Calculated properties

When Si-N bond scission by aqueous H3PO4 in Si(NH2)2(OH)-NHSiH3 (a model cluster for Si3N4) (6 added explicit waters, c(etchant) = 1 mol/L, along the associative path) is calculated with ωB97M-V/C-PCM//B3LYP-D4 (remark: this method missed its lab check; the change with temperature is unreliable; probably overstates the barrier, as another protonated group would leave first; another path, with a much lower barrier, may be taken instead; ωB97M-V's Si-N barriers are far below those from measured etch rates), the log10 of the per-bond transition state theory rate in s⁻¹ at 80 °C in 1 M etchant is 7.3 and the log10 of the per-bond transition state theory rate in s⁻¹ at 160 °C in 1 M etchant is 6.6. When B-O cleavage by aqueous OH⁻ etchant in a B(OH)2-OSi(OH)3 cluster model of BSG (borosilicate glass) (2 added explicit waters, c(etchant) = 1 mol/L, along the associative path) is calculated with ωB97M-V/C-PCM//B3LYP-D4 (remark: this method missed its lab check; the change with temperature is unreliable), the log10 of the per-bond transition state theory rate in s⁻¹ at 80 °C in 1 M etchant is 4.8. When the aqueous cleavage of the Si-Si bond of SiF2-Si on an edge of a ten-atom cage cut from silicon and capped with H, as on a (100) face (a cluster model of silicon) by acid hydrolysis with H3O⁺ (3 added explicit waters, c(etchant) = 1 mol/L, along the associative path) is calculated with PBE0-D3(BJ)/SMD//B3LYP-D4 (remark: this method missed its lab check; the change with temperature is unreliable; rough, as its top isn't a saddle; probably too high, as the hydronium must stay beside the bond), the log10 of the per-bond transition state theory rate in s⁻¹ at 80 °C in 1 M etchant is -9.1 and the log10 of the per-bond transition state theory rate in s⁻¹ at 160 °C in 1 M etchant is -7.1. When the hydrolytic splitting of the Ge–Ge bond of the Ge model cluster GeH2(OH)-GeH3 in water with the help of NH3 (3 added explicit waters, c(etchant) = 1 mol/L, along the associative path) is calculated with PBE0-D3(BJ)/SMD//B3LYP-D4 (remark: this method missed its lab check; the change with temperature is unreliable; ωB97M-V's barriers for Ge and SiGe are far above those from measured etch rates), the log10 of the per-bond transition state theory rate in s⁻¹ at 80 °C in 1 M etchant is -4.6.